First-principles data

Ta2Nb4As3Bi3 (Cm), +1.5% biaxial strain in the (100) plane / PET-OMat-S (machine-learned potential) / strain energy 6.151 meV atom⁻¹ / average of the two in-plane principal stresses (tension taken as positive) 3.144 GPa
Co3Cr (I4/mmm, No. 139), +1% equibiaxial strain in (001), other strain components zero / MEAM (force field) / strain energy 2.823 meV atom⁻¹ / average of the two in-plane principal stresses (tension taken as positive) 3.967 GPa
Pd2Ta3 (I4/mmm, No. 139), +3% equibiaxial strain in (100), other strain components zero / PET-OMAD-S (machine-learned potential) / strain energy 34.98 meV atom⁻¹ / average of the two in-plane principal stresses (tension taken as positive) 10.63 GPa
Mo2STe3 (P3m1, No. 156), +3% (0001) biaxial strain / LDA / strain energy 22.61 meV atom⁻¹ / average of the two in-plane principal stresses (tension taken as positive) 5.125 GPa
N-niobium pentoxide (C2/m, No. 12), +2% (001) biaxial strain / PBEsol / strain energy 13.58 meV atom⁻¹ / average of the two in-plane principal stresses (tension taken as positive) 7.452 GPa / directionally averaged hole effective mass (harmonic mean) 7.779 mₑ
Ni2CoNb3Si3 (P3m1, No. 156), +1% equibiaxial strain in (0001), other strain components zero / PET-OMat-S (machine-learned potential) / strain energy 3.096 meV atom⁻¹ / average of the two in-plane principal stresses (tension taken as positive) 3.151 GPa
GaZnPdIr2FeTi2 (I2_12_12_1, No. 24), uniaxially strained by -2.4% along [100] / SevenNet-l3i5 (machine-learned potential) (remark: doubtful: it relaxed to a cell whose proportions differ from the given one's by over 8%) / strain energy 1.362 meV atom⁻¹ / σ_uniaxial (tensile > 0) -1.470 GPa
Sn2CuTe3 (Immm, No. 71), under uniaxial strain of +3.6% in the [100] direction, other dimensions fixed / PET-OMAD-S (machine-learned potential) / strain energy 8.362 meV atom⁻¹ / σ_uniaxial (tensile > 0) 2.676 GPa